First-principles data

Q: What does rev-vdW-DF2 give for Mo(111) with adsorbed CH2CCH2?
A: The shortest interfacial C–Mo bond, adsorbate C to surface Mo is 2.23 Å, the largest C-H bond length inside the adsorbate is 1.11 Å and the longest C–C bond in the adsorbed species is 1.48 Å.